Computed values

Crystal	System	Theory	Remark	Enthalpy at 298 K relative to the separated reactants [kJ/mol]
product complex (PC) for the ligand exchange Co(CH$_{2}$CHCH$_{2}$)(CO)$_{3}$(g) + Zn(C$_{2}$H$_{5}$)$_{2}$(g) → Co(C$_{2}$H$_{5}$)(CO)$_{3}$(g) + Zn(CH$_{2}$CHCH$_{2}$)(C$_{2}$H$_{5}$)(g)	multiplicity: singlet	PBE0-D3(BJ)//ωB97X-D3(BJ) (ωB97X-V for some structures)	not checked against measurements	24.4
product complex (PC) for the silylation AlH(CH$_{3}$)$_{2}$(g) + Si$_{2}$Cl$_{6}$(g) → Al(SiCl$_{3}$)(CH$_{3}$)$_{2}$(g) + SiHCl$_{3}$(g)	multiplicity: singlet	ωB97M-V//ωB97X-D3(BJ)	not checked against measurements	-55.6
reactant complex of the gas-phase protolysis Rh(acac)(cod) + HI → Rh(cod)I + Hacac	singlet; Hacac: acetylacetone (enol), acac: acetylacetonate, cod: 1,5-cyclooctadiene	PW6B95-D3(BJ)//ωB97X-D3(BJ)	not checked against measurements	-38.2
an intermediate of the gas-phase ligand exchange Ir(acac)(cod) + AlH3 → IrH(cod) + AlH2(acac)	singlet, with both the old and the new bonds; acac: acetylacetonate, cod: 1,5-cyclooctadiene	PW6B95-D3(BJ)//ωB97X-D3(BJ)	not checked against measurements	-167.7
ligand-transfer intermediate in the gas-phase reaction AlH(CH$_{3}$)$_{2}$ + Al(C$_{2}$H$_{5}$)$_{3}$ → Al(C$_{2}$H$_{5}$)(CH$_{3}$)$_{2}$ + AlH(C$_{2}$H$_{5}$)$_{2}$	in the singlet state, with the new bonds and those yet to be cleaved	r2SCAN-D4//ωB97X-D3(BJ)	not checked against measurements	-127.8
the product complex of the gas-phase ligand exchange InCl3 + AlH(CH3)2 → InHCl2 + Al(CH3)2Cl	singlet	ωB97M-V//ωB97X-D3(BJ)	not checked against measurements	-212.7
pre-reaction complex of the gas-phase protolysis ScBr$_{3}$ + CH$_{3}$OH → Sc(CH$_{3}$O)Br$_{2}$ + HBr	multiplicity: singlet	r2SCAN-D4//ωB97X-D3(BJ)	not checked against measurements	-137.6
the reactant complex of the gas-phase reaction HfI4 + SiH(OSiH3)3 → Hf(Si(OSiH3)3)I3 + HI	singlet; second reactant: a molecular model of a hydride; surface modeled: silica	PW6B95-D3(BJ)//ωB97X-D3(BJ)	not checked against measurements	-49.4
precursor complex in the gas-phase ligand metathesis of SiH$_{3}$N(CH$_{3}$)$_{2}$ with Al(CH$_{3}$)$_{2}$Cl giving SiH$_{2}$ClN(CH$_{3}$)$_{2}$ and AlH(CH$_{3}$)$_{2}$	multiplicity: singlet	r2SCAN-D4//ωB97X-D3(BJ)	not checked against measurements	-109.3
reactant complex of the gas-phase oxidative addition Ru(PhEt) + HCl → RuH(PhEt)Cl	triplet; PhEt: ethylbenzene	PBE0-D3(BJ)//ωB97X-D3(BJ) (ωB97X-V for some structures)	not checked against measurements	-46.9
product complex (PC) for the ligand exchange ZrF$_{4}$(g) + AlI$_{3}$(g) → ZrF$_{3}$I(g) + AlFI$_{2}$(g)	multiplicity: singlet	PW6B95-D3(BJ)//ωB97X-D3(BJ)	not checked against measurements	-133.8
gas-phase pre-insertion complex of CuI and SiH$_{2}$ leading to Cu(SiH$_{2}$I)	multiplicity: singlet	PBE0-D3(BJ)//ωB97X-D3(BJ)	not checked against measurements	-182.5
RhCl(PF3)···H2O precursor complex on the gas-phase oxidative-addition pathway to RhH(OH)Cl(PF3)	in the S = 1 spin state	PBE0-D3(BJ)//ωB97X-D3(BJ)	not checked against measurements	-56.6
reaction intermediate of WO2Cl2 + BH3 → WH(O)2Cl + BH2Cl (ligand exchange, gas phase)	singlet spin state, old bonds retained alongside the new	PW6B95-D3(BJ)//ωB97X-D3(BJ)	not checked against measurements	-50.1
precursor complex in the gas-phase ligand metathesis of SiH$_{2}$Cl$_{2}$ with AlI$_{3}$ giving SiHCl$_{2}$I and AlHI$_{2}$	multiplicity: singlet	PBE0-D3(BJ)//ωB97X-D3(BJ)	not checked against measurements	-38.0
precursor complex in the gas-phase ligand metathesis of MoOCl$_{3}$ with SiH$_{2}$I$_{2}$ giving MoOCl$_{2}$I and SiH$_{2}$ClI	multiplicity: doublet	ωB97M-V//ωB97X-D3(BJ)	not checked against measurements	-34.4
MoO$_{2}$Br$_{2}$···Si(OOH)(OSiH$_{3}$)$_{3}$ precursor complex en route to MoO(OOSi(OSiH$_{3}$)$_{3}$)(OH)Br$_{2}$ in the gas phase	singlet; second reactant: a molecular model of a hydroperoxide; surface modeled: silica	PW6B95-D3(BJ)//ωB97X-D3(BJ)	not checked against measurements	-51.5
precursor complex in the gas-phase ligand metathesis of GaF$_{3}$ with Zn(C$_{2}$H$_{5}$)$_{2}$ giving Ga(C$_{2}$H$_{5}$)F$_{2}$ and Zn(C$_{2}$H$_{5}$)F	multiplicity: singlet	r2SCAN-D4//ωB97X-D3(BJ)	not checked against measurements	-59.3
post-reactive complex in the gas-phase abstraction reaction of H atoms with IrCl3 to give IrCl2 and HCl	total spin 3/2	r2SCAN-D4//ωB97X-D3(BJ)	not checked against measurements; strong spin-orbit coupling is left out	-181.7
reactant-side complex (gas-phase oxidative addition, Co(CO)$_{3}$ + SiH$_{2}$Cl$_{2}$ → Co(SiH$_{2}$Cl)Cl(CO)$_{3}$)	multiplicity: doublet	PBE0-D3(BJ)//ωB97X-D3(BJ)	not checked against measurements	-59.0
pre-reaction complex of the gas-phase protolysis TiCl$_{4}$ + CH$_{3}$OH → Ti(CH$_{3}$O)Cl$_{3}$ + HCl	multiplicity: singlet	ωB97M-V//ωB97X-D3(BJ)	not checked against measurements	-48.3
complex formed between HfCl$_{4}$ and SiH(NH$_{2}$)$_{3}$ in the gas phase before they react to yield HfHCl$_{3}$ and SiCl(NH$_{2}$)$_{3}$	singlet; second reactant: a molecular model of a hydride on nitride; surface modeled: silicon nitride	ωB97M-V//ωB97X-D3(BJ)	not checked against measurements	-153.1
intermediate of the gas-phase ligand exchange MoH2Cp2 + AlH3 → MoH3Cp + AlH2Cp	in the singlet state, with the new bonds and those yet to be cleaved	PW6B95-D3(BJ)//ωB97X-D3(BJ)	not checked against measurements	6.7
prereactive complex in the gas-phase abstraction reaction of MoO$_{2}$Cl$_{2}$ with CH$_{3}$ forming MoO$_{2}$Cl and CH$_{3}$Cl	multiplicity: doublet	ωB97M-V//ωB97X-D3(BJ)	not checked against measurements	-7.6